Formula & Space group & Case & Method & Remark & Principal ⁶⁹Ga hyperfine value (smallest in size) [MHz] & Principal ⁶⁹Ga hyperfine value (middle in size) [MHz] & Principal ⁶⁹Ga hyperfine value (largest in size) [MHz] \\
\hline
GaN & - & complex of As incorporated on the N sublattice and As incorporated on the N sublattice, charge +1, spin 1/2, about Cs symmetry, nucleus: Ga with 3 N at 1.92 to 1.93 Å and 1 As at 2.29 Å, 2.29 Å from the atom with the most spin, mean of 2 alike & HSE & the isotropic part lacks core polarization & -23.2 & -24.4 & -27.0 \\
beta-Ga₂O₃ & C2/m & complex of N incorporated on the O sublattice and Li incorporated on the Ga sublattice, charge +1, spin 1, on the Ga site with 4 O at a mean 1.84 Å and the O site with 3 Ga at a mean 1.91 Å, about C1 symmetry, nucleus: Ga with 4 O at 1.83 to 1.85 Å, 3.99 Å from the atom with the most spin & HSE & the isotropic part lacks core polarization & 4.13 & 4.55 & 6.43 \\